Janus monolayer of SnS-type Pb₂SSe with the PbS half above and the PbSe half below, uniform polarization reversal at fixed lattice, s is the path length over all atoms
functional: r2SCAN+rVV10
remark: not checked against measurements
armchair component of the metal polar displacement at path length s = 0.34 Å: -0.09 Å
armchair component of the metal polar displacement at path length s = 0.38 Å: -0.11 Å
armchair component of the metal polar displacement at path length s = 0.42 Å: -0.13 Å